DFT (PBEsol) gives chalcopyrite BeSiP2 (compare: mixture) a volume V from the PBE functional revised for solids (PBEsol) of 16.47 Å^3/atom and a PBEsol formation energy of -0.387 eV per atom.